Computed values

wurtzite ZnO, 180° domain wall, (21-30) wall plane, an IDB* with a kink every 2½ cells, whose step moves those kinks, at +1% biaxial strain across the polar axis by HSE06 on r2SCAN+rVV10 geometries (remark: not checked against measurements) -> EDW 154.1 mJ/m², barrier to domain-wall propagation by one step, whole wall moving together 76.2 mJ/m²
the 180° domain wall on (100) in tetragonal PbTi0.917Zr0.083O3, one random arrangement of 180 sites by HSE06 on r2SCAN+rVV10 geometries (remark: not checked against measurements; the walls aren't all flat) -> EDW 211 mJ/m²
the 180° domain wall on (10-10) in wurtzite LiI, the zigzag inversion boundary IDB*, at +3% biaxial strain across the polar axis by r²SCAN (remark: not checked against measurements) -> EDW 16.3 mJ/m², barrier to domain-wall propagation by one step, whole wall moving together 39.8 mJ/m², polarization change across the domain wall 39.3 μC cm⁻²
180° domain wall on (010) in polar orthorhombic (Pca21) HfO2, with the tetragonal pattern reversed and the polar layers in register, which is locally Pbca, at -2% biaxial strain across the polar axis by r2SCAN+rVV10 (remark: not checked against measurements) -> EDW -78.8 mJ/m², wall-migration energy barrier for a single step of the entire wall, with O moving across the cation plane 214.7 mJ/m², field that removes the barrier for the whole wall to move at 0 K (with oxygen crossing the cation plane) 15 MV/cm, polarization change across the domain wall, with oxygen crossing the cation plane 133.8 μC cm⁻², lattice expansion perpendicular to the wall plane -4 pm
wurtzite Al0.583Mg0.278Ta0.139N, 180° domain wall, (10-10) wall plane, the zigzag inversion boundary IDB*, one random arrangement of 216 sites by LDA on r2SCAN+rVV10 geometries (remark: not checked against measurements; the walls aren't all flat) -> EDW 180 mJ/m², average Peierls-type barrier for one-step motion of a flat domain wall 258 mJ/m²
the 180° domain wall on (010) in polar orthorhombic (Pca21) Hf0.5Zr0.5O2, with the tetragonal pattern reversed and the polar layers in register, which is locally Pbca, cations ordered in planes that alternate along c, at -2% biaxial strain across the polar axis by PBEsol (remark: not checked against measurements) -> EDW -59.7 mJ/m², coherent domain-wall motion barrier per step, with O kept in its cation tetrahedron 414.9 mJ/m², ΔP across the domain wall with O confined to its cation tetrahedron 121.3 μC cm⁻²
wurtzite InN, 180° domain wall, (11-20) wall plane, the armchair inversion boundary, at -2% biaxial strain across the polar axis by r²SCAN (remark: not checked against measurements; one structure has almost no gap) -> EDW 271.2 mJ/m², barrier to domain-wall propagation by one step, whole wall moving together 254.6 mJ/m²
the 180° domain wall on (010) in polar orthorhombic (Pca21) Hf0.250Zr0.750O2, with the tetragonal pattern kept and the polar layers in register, one random arrangement of 216 sites by r2SCAN on r2SCAN+rVV10 geometries (remark: not checked against measurements) -> EDW 314 mJ/m², mean barrier for the wall to move one step, held flat (with oxygen staying in its cation tetrahedron) 29 mJ/m²
wurtzite Ga0.685Sc0.315N, 180° domain wall, (21-30) wall plane, an IDB* with a kink every 2½ cells, whose step moves those kinks, one random arrangement of 216 sites by HSE06 on r2SCAN+rVV10 geometries (remark: not checked against measurements) -> EDW 234 mJ/m²
the 180° domain wall on (100) in polar orthorhombic (Pca21) ZrO2, with the tetragonal pattern reversed and the polar layers in register, at +1% biaxial strain across the polar axis by LDA on r2SCAN+rVV10 geometries (remark: not checked against measurements) -> EDW 254.3 mJ/m², wall-migration energy barrier for a single step of the entire wall, with O moving across the cation plane 26.3 mJ/m²
wurtzite Zn0.667Mg0.333O, 180° domain wall, (11-20) wall plane, the armchair inversion boundary, one random arrangement of 240 sites by r2SCAN+rVV10 (remark: not checked against measurements) -> EDW 196 mJ/m², average Peierls-type barrier for one-step motion of a flat domain wall 119 mJ/m²
wurtzite MgSe, 180° domain wall, (31-40) wall plane, an IDB* with a kink every 3½ cells, whose step moves those kinks by PBEsol (remark: not checked against measurements) -> EDW 81.6 mJ/m², barrier to domain-wall propagation by one step, whole wall moving together 41.9 mJ/m², polarization change across the domain wall 99.9 μC cm⁻²
the 180° domain wall on (10-10) in wurtzite Al0.500Sc0.250Ga0.250N, the zigzag inversion boundary IDB*, one random arrangement of 216 sites by HSE06 on r2SCAN+rVV10 geometries (remark: not checked against measurements) -> EDW 200 mJ/m², average Peierls-type barrier for one-step motion of a flat domain wall 386 mJ/m²
wurtzite Al0.667Sc0.167Y0.167N, 180° domain wall, (11-20) wall plane, the armchair inversion boundary, one random arrangement of 240 sites by LDA on r2SCAN+rVV10 geometries (remark: not checked against measurements) -> EDW 189 mJ/m², average Peierls-type barrier for one-step motion of a flat domain wall 130 mJ/m²
(10-10) 180° domain wall in R3c LiTaO3, the X wall, at -3% biaxial strain across the polar axis by r²SCAN (remark: not checked against measurements) -> EDW 115.7 mJ/m², barrier to domain-wall propagation by one step, whole wall moving together 27.8 mJ/m², polarization change across the domain wall 137.3 μC cm⁻²
the 180° domain wall on (11-20) in wurtzite GaP, the armchair inversion boundary, at +3% biaxial strain across the polar axis by LDA on r2SCAN+rVV10 geometries (remark: not checked against measurements) -> EDW 237.2 mJ/m², barrier to domain-wall propagation by one step, whole wall moving together 256.1 mJ/m²
wurtzite GaN, 180° domain wall, (11-20) wall plane, the armchair inversion boundary by r²SCAN (remark: not checked against measurements) -> EDW 374.6 mJ/m², barrier to domain-wall propagation by one step, whole wall moving together 315.4 mJ/m², polarization change across the domain wall 267.2 μC cm⁻²
wurtzite BeO, 180° domain wall, (31-40) wall plane, an IDB* with a kink every 3½ cells, whose step moves those kinks, at +2% biaxial strain across the polar axis by r²SCAN (remark: not checked against measurements) -> EDW 217.7 mJ/m², barrier to domain-wall propagation by one step, whole wall moving together 128.6 mJ/m², polarization change across the domain wall 237.2 μC cm⁻²
wurtzite MgS, 180° domain wall, (11-20) wall plane, the armchair inversion boundary by LDA on r2SCAN+rVV10 geometries (remark: not checked against measurements) -> EDW 104.3 mJ/m², barrier to domain-wall propagation by one step, whole wall moving together 99.5 mJ/m²
180° ferroelectric domain wall on (110) in tetragonal BaTiO3, at -2% biaxial strain across the polar axis by r²SCAN (remark: not checked against measurements) -> EDW 33.2 mJ/m², barrier to domain-wall propagation by one step, whole wall moving together 108.7 mJ/m², polarization change across the domain wall 104.0 μC cm⁻²
wurtzite Al0.926Zn0.037Hf0.037N, 180° domain wall, (10-10) wall plane, the zigzag inversion boundary IDB*, one random arrangement of 216 sites by PBEsol on r2SCAN+rVV10 geometries (remark: not checked against measurements) -> EDW 228 mJ/m², average Peierls-type barrier for one-step motion of a flat domain wall 446 mJ/m²
wurtzite Al0.917Y0.083N, 180° domain wall, (21-30) wall plane, an IDB* with a kink every 2½ cells, whose step moves those kinks, one random arrangement of 216 sites by r2SCAN+rVV10 (remark: not checked against measurements) -> EDW 268 mJ/m²
wurtzite Al0.833Sc0.083B0.083N, 180° domain wall, (11-20) wall plane, the armchair inversion boundary, one random arrangement of 240 sites by r2SCAN on r2SCAN+rVV10 geometries (remark: not checked against measurements) -> EDW 233 mJ/m², average Peierls-type barrier for one-step motion of a flat domain wall 228 mJ/m²
wurtzite Ga0.815Sc0.185N, 180° domain wall, (21-30) wall plane, an IDB* with a kink every 2½ cells, whose step moves those kinks, one random arrangement of 216 sites by r2SCAN+rVV10 (remark: not checked against measurements) -> EDW 297 mJ/m²